Formula & Space group & Case & Theory & Remark & Result \\
\hline
RhAu4 & I4/m & - & r2SCAN meta-GGA & - & a 6.403 angstrom; unit-cell edge length c 4.082 angstrom; mass density 17.68 g cm⁻³; average nearest-neighbor distance ⟨d_NN⟩ 2.850 angstrom; minimum distance between any two atoms 2.848 angstrom \\
wurtz-stannite Ag2HgGeS4 & - & - & MACE-MPA-0 (machine-learned potential) & - & Debye characteristic temperature from elastic data 189.7 K \\
TiSnPtS6 & R3 & sheet, 1 layer & HSE06+D3 & doubtful & computed smallest direct gap 2.070 eV \\
Ba4SrTe5 & R-3m, No. 166 & - & r2SCAN meta-GGA & - & a 4.943 angstrom; unit-cell edge length c 60.59 angstrom \\